Computed values

With DFT-r2SCAN, we obtain for the (01-15) surface of AuSiAs in R3m (remark: may be polar) an E_surf of 0.75 J/m^2.

With DFT-r2SCAN, we obtain for a (011̄2) slab of Co₄Al₂O₉ in #165 (no spin) an E_surf of 1.86 J/m^2.

With DFT-r2SCAN, we obtain for a (0001) slab of LiCuSb in #187 an E_surf of 0.41 J/m^2.

Calculations on a (100) slab of CsIn₂SbAs in #62 with r2SCAN+rVV10 yield an E_surf of 0.43 J/m^2.

With DFT-r2SCAN, we obtain for a (101) slab of HoAu in #63 an E_surf of 1.12 J/m^2.

With DFT-r2SCAN, we obtain for a (001) slab of CaPr₂YZn₂ in #99 an E_surf of 0.64 J/m^2.

With DFT-r2SCAN, we obtain for a (111) slab of RhCuAl₂ in #225 an E_surf of 1.58 J/m^2.

Calculations on a (011̄1) slab of BaCaMg₄Bi₄ in #164 with DFT-r2SCAN yield an E_surf of 0.50 J/m^2.